| Formula | System | Theory | Pd-Cl bond distance to the departing ligand in the reactant complex [Å] | sum of Wiberg-Mayer bond orders to the leaving ligand | Relaxed bond force constant k_relaxed for the bond that dissociates [N/m] | Total Bader charge of the departing ligand in the reactant complex [e] | Electronic dissociation energy with fragments kept at their geometries in the reactant [kJ/mol] |
|---|---|---|---|---|---|---|---|
| gas-phase reaction PdCl2(cod) → PdCl(cod) + Cl | cod: 1,5-cyclooctadiene | PBE0-D3(BJ) | 2.278 | 0.53 | 184 | -0.51 | 310 |